Simulation summary

LDA predicts that Bi3 Ca2 Mg4 P1 [Cm] (remark: doubtful) has a lowest Γ-point phonon frequency excluding acoustic modes (imaginary reported as negative) of -103.0 cm-1. WC predicts that FeNi3S8 [R-3] has a DOS within ~0.4 eV of E_F of 0.689 states/eV per atom. PBEsol predicts that Ba2 O9 Sr1 Ti3 [Amm2] (ε_biax = +0.8% in the (001) plane) (remark: doubtful) has an orientationally averaged effective hole mass (harmonic average) of 1.219 m₀. r2SCAN+rVV10 predicts that Pb1 S3 Ti1 [Pm-3m] has a DOS within ~0.2 eV of E_F of 0.219 states/eV per atom. rSCAN gives Cs1 O2 Y1 [P4mm] a computed E_gap of 0.7 eV. PBEsol gives Al1 Co1 Ta1 [Cmmm] (external pressure of 4.5 GPa) a DOS within ~0.2 eV of E_F of 0.766 states/eV per atom. SevenNet-l3i5 (machine-learned potential) predicts that GeSi3O8 [Pmm2] has an enthalpy of formation of -2.3 eV per atom. SevenNet-0 (machine-learned potential) predicts that Cr1 F5 Ga1 [Immm] (ε_biax = +4.5% in the (010) plane) has an atomic volume of 14 Å³ per atom. PBE predicts that As2 Fe1 Mn1 O6 [Cm] (ε_biax = +0.5% in the (001) plane) has a DOS within ~0.2 eV of E_F of 0.313 states/eV per atom, a spin polarisation near the Fermi level of -53.09 %, a max. atomic spin moment m_s of 3.856 μ_B, an E_strain of 0.154 meV atom⁻¹ and a direction-averaged in-plane stress σ_ip (positive for tension) of 0.326 GPa. RPBE gives Mg4 S3 Te1 [Pm] a computed direct gap E_g,dir of 2.307 eV. AM05 predicts that InGaAlSb3 [P3m1] has an enthalpy of formation of -0.1 eV per atom. r2SCAN gives Al1 In1 N2 [Cm] (ε_biax = -0.75% in the (001) plane) an electron effective mass m* of 0.19 m₀. HSE06@PBE predicts that Ge6 Se1 Te5 [Cm] (ε_biax = +2% in the (001) plane) has a computed direct gap E_g,dir of 1.050 eV. PBE gives K2PtC2 [P-3m1] a computed E_gap of 0.9 eV. PBEsol gives Ge1 Hf1 O6 Si1 [P2] an electron effective mass m* of 0.66 m₀. HSE06@PBE predicts that Al1 In1 P1 Sb1 [Pmm2] (ε = -3% along [001], all other strain components zero) has a computed E_gap of 1.0 eV. PBEsol gives L11 NiCu [R-3m] (+2% biaxial strain in the (0001) plane) an atomic volume of 11 Å³ per atom. GFN1-xTB (tight binding) gives C4 Ge1 Si4 Sn1 [P3m1] (ε_biax = -0.8% in the (11-20) plane) an atomic volume of 13 Å³ per atom. HSE06 predicts that a two-dimensional (2D) nanosheet of Ga2 S3 Te1 Tl2 has a computed E_gap of 1.0 eV. rVV10 gives Pt2Si3C3Sn2 [P3m1] (+1.2% biaxial strain in the (11-20) plane) a strain perpendicular to the (11-20) plane of -1.172 %. vdW-DF-cx predicts that Ge1 O4 Si1 [Cmmm] has an electron effective mass m* of 0.32 m₀. PBE gives HfZrNbN3 [Imm2] an atomic volume of 12 Å³ per atom. PBE predicts that S4 Ta1 W1 [P-3m1] (ε_biax = +2.4% in the (0001) plane) (remark: doubtful) has a DOS within ~0.4 eV of E_F of 0.326 states/eV per atom. WC predicts that Cr1 N2 Zr1 [P-3m1] (lattice parameters set to ZrMoN2 values) has a computed E_gap of 0.0 eV.